Computed values

Al2B4PAs5 [Cm], neutral vacant aluminum site (next to 2 As and 2 P), 36-atom cell, from the pure elements
functional: PET-OMat-S (machine-learned potential)
defect formation enthalpy ΔH_f: 1.31 eV

MgNiSi [P4/nmm], neutral magnesium self-interstitial, 48-atom cell, from the pure elements
functional: optB86b-vdW
remark: doubtful: it includes the strain energy of another functional's geometry
defect formation enthalpy ΔH_f: 0.98 eV

NbCo3 [P3m1], neutral vacant cobalt site (site 5 of 5), 36-atom cell, Co-rich
functional: DFT-PBEsol
remark: not the ground state
defect formation enthalpy ΔH_f: 1.99 eV

Ga3Al2PAs4 [P1], neutral vacant aluminum site (next to 4 As), 30-atom cell, from the pure elements
functional: r2SCAN+rVV10
remark: doubtful: it includes the strain energy of another functional's geometry
defect formation enthalpy ΔH_f: 4.35 eV

Zr2Ti3NbN6 [Pm], neutral antisite zirconium on the titanium sublattice (site 2 of 3), 24-atom cell, from the pure elements
functional: WC
remark: doubtful: it includes the strain energy of another functional's geometry
defect formation enthalpy ΔH_f: 0.09 eV

In4Al3P7 [R3m], neutral antisite phosphorus on the aluminum sublattice (site 2 of 3), 42-atom cell, from the pure elements
functional: r2SCAN+D3(BJ)-ATM
defect formation enthalpy ΔH_f: 3.20 eV

In5Ga3TeSe7 [P3m1], neutral antisite tellurium on the gallium sublattice (site 2 of 3), 48-atom cell, from the pure elements
functional: MACE-MPA-0+D3(BJ) (machine-learned potential)
defect formation enthalpy ΔH_f: 1.90 eV

Ti8Ru3Pd [P4/mmm], neutral vacant titanium site (site 3 of 4), 48-atom cell, from the pure elements
functional: r2SCAN+SOC
remark: doubtful: it includes the strain energy of another functional's geometry
defect formation enthalpy ΔH_f: 3.60 eV

NpAu2Si2 [I4/mmm], neutral Si vacancy, 25-atom cell, from the pure elements
functional: PET-OMat-S (machine-learned potential)
defect formation enthalpy ΔH_f: 1.03 eV

La2NiIn10 [I4/mmm], neutral antisite indium on the lanthanum sublattice, 26-atom cell, from the pure elements
functional: vdW-DF-cx
remark: doubtful: it includes the strain energy of another functional's geometry
defect formation enthalpy ΔH_f: 1.89 eV

ZrNbGa [P4/nmm], neutral antisite gallium on the zirconium sublattice, 24-atom cell, from the pure elements
functional: DFT-HSE06
remark: doubtful: it includes the strain energy of another functional's geometry
defect formation enthalpy ΔH_f: 1.81 eV

Sc2Ru3In [Cmmm], neutral vacant scandium site, 24-atom cell, from the pure elements
functional: DFT-r2SCAN
defect formation enthalpy ΔH_f: 4.34 eV